DFT results

[Boltzmann equation in r²SCAN] Li₂Se₄V₃ (space group P3̄m1, No. 164), temperature: 300 (remark: without scattering by spins): isotropic average of the lattice thermal conductivity tensor at 300 K (Boltzmann transport, r2SCAN meta-GGA) = 7.39 W/mK, smallest principal value of the lattice thermal conductivity tensor at 300 K calculated with the r²SCAN functional = 6.12 W/mK, ratio of the largest to the smallest principal lattice thermal conductivity at 300 K calculated with r2SCAN = 1.3
[r²SCAN+rVV10] As₃Cs₂P₄Tl (space group Pnma, No. 62), (100) surface: E_surf = 0.29 J/m^2
[r2SCAN] Sr4Ge3O10 (space group I4/mmm): bulk elastic modulus = 162 GPa
[r2SCAN] Bi₂La₂O₁₂Ti₃ (space group Aea2, No. 41), (111) surface: E_surf = 1.14 J/m^2
[r²SCANh] AsBr₂CdGeInSe (space group P3m1, No. 156): computed energy gap = 1.48 eV
[PBEsol] B₃BeIr (space group Pmn2₁, No. 31): volume = 8.2 Å^3/atom
[r²SCAN+DMFT at 600 K with a fixed double counting, paramagnetic, with an assumed rate for phonons] As₈Fe₃Pd (space group P2/m, No. 10) (remark: with mostly assumed scattering): DMFT resistivity at 600 K = 263 μΩ cm
[r²SCAN+rVV10, from the Fermi surface] Ge₂Hg₂O₇ (space group Fd3̄m, No. 227): mean plasma energy ħω_p = 1.06 eV
[r²SCAN+rVV10] I₂Mg₄Te₃ (space group I4̄m2, No. 119): volume = 35.8 Å^3/atom
[r2SCAN] α-P₂Zn₃ (space group P4₂/nmc, No. 137), (100) surface: E_surf = 0.61 J/m^2
[r²SCAN+rVV10] GeTe3 (space group P4/mmm), (113) surface (remark: perhaps lowered by a distortion): E_surf = 0.30 J/m^2
[r2SCAN] Cs8Mg3Zn9Te16 (space group P2): volume = 35.9 Å^3/atom